Simulation summary

Interstitial N in bixbyite In2O3 [Ia-3] (charge +2, spin 1/2, about C1 symmetry) was studied in PBEsol on HSE06 geometries, where its integrated spin density summed over all In sites equals 0.04 electrons, its integrated spin density summed over all N sites equals 0.58 electrons and its integrated spin density summed over all O sites equals 0.38 electrons.

Within PBEsol on HSE06 geometries, the (In_{Sn}–In_{Sn}) defect complex in tetragonal rutile O₂Sn (q = +1, S = 3/2, approximately C1 symmetry) (remark: a lower, rearranged state exists; a state with opposed spins is lower; the ground state is unsure; not a gapped ground state in this method) is found to have an integrated spin density summed over all In sites of -0.02 electrons, an integrated spin density summed over all O sites of 3.08 electrons and an integrated spin density summed over all Sn sites of -0.06 electrons.